formula, space group, system, functional, remark, result
HfCoAs, Pnma, -, r2SCAN, -, vib. free energy (50 K) 33 meV atom⁻¹; vib. free energy (100 K) 30 meV atom⁻¹; vib. free energy (200 K) 14 meV atom⁻¹; vib. free energy (298 K) -14 meV atom⁻¹; vib. free energy (600 K) -140 meV atom⁻¹; vib. free energy (1000 K) -368 meV atom⁻¹
LaSiF7, P21/c, -, r2SCAN, -, vib. free energy (50 K) 63 meV atom⁻¹; vib. free energy (100 K) 60 meV atom⁻¹; vib. free energy (200 K) 49 meV atom⁻¹; vib. free energy (298 K) 30 meV atom⁻¹; vib. free energy (600 K) -64 meV atom⁻¹; vib. free energy (1000 K) -245 meV atom⁻¹
RuP2O7, P-1, at 300 K, r2SCAN, -, median mean free path of heat-carrying phonons 51 nm; median velocity of the phonons responsible for heat conduction 3.5 km/s; thermal-conductivity-weighted median phonon lifetime 13 ps
BaCdSbF, P4/nmm, at 300 K, r2SCAN+rVV10, -, "κ_L,a 2.9 W/(m·K); κ_lat (b axis) 2.9 W/(m·K); phonon thermal conductivity parallel to c 1.8 W/(m·K)"
BaPd2S4, P21/m, -, r2SCAN, -, most intense Raman peak 173 cm-1; percentage of the total Raman spectral area in the strongest line 23; Raman efficiency (strongest line) 3000 ×10⁻⁹ per cm per sr; differential Raman cross section per unit volume summed over all lines 13000 ×10⁻⁹ per cm per sr; average ion-clamped dielectric constant 8.98
NaIn, Fd-3m, mobile electrons, r2SCAN with spin–orbit coupling, "The undoped crystal's own electrons and holes change the coefficient by 10 μV/K or more up to 10²¹ per cm³ at 300 K, up to 10²¹ at 600 K and up to 10²¹ at 900 K, and the second set's often at heavier doping and lower temperature too. Those values hang on the overlap, and on giving electrons and holes the same relaxation time. r2SCAN can close a real gap. HSE06 gives these bands no gap", "Seebeck coefficient (1e+18 cm⁻³ doping, 300 K) -13 uV/K; Seebeck coefficient (1e+19 cm⁻³ doping, 300 K) -14 uV/K; Seebeck coefficient (1e+20 cm⁻³ doping, 300 K) -15 uV/K; Seebeck coefficient (1e+21 cm⁻³ doping, 300 K) -20 uV/K"
SrAlGeH, P3m1, -, r2SCAN, -, highest linear electro-optical (Pockels) coefficient 7.37 pm/V; max. electro-optic FOM (n³r) 218 pm/V; largest n³r divided by the dielectric constant along the field 12.5 pm/V
BaCaZnP2, Cmc21, at 300 K, r2SCAN+rVV10, -, lattice thermal conductivity κ_L of an individual 100 nm crystallite along the a axis 2.6 W/(m·K); grain-interior phonon thermal conductivity parallel to b at 100 nm grain size 1.3 W/(m·K); κ_L along c in a single 100 nm grain 1.8 W/(m·K)